| Compound | Case | Functional | Remark | Shortest N-Mo distance (adsorbate N, surface Mo) [Å] | r(N–N) within the adsorbate [Å] |
|---|---|---|---|---|---|
| N2 adsorbed on Mo(110) precovered with 10.7 CO per nm² | 1.12 nm² cell | rev-vdW-DF2 | the layer rearranges into a higher form than its reference, and a lower one may exist | 2.08 | 1.29 |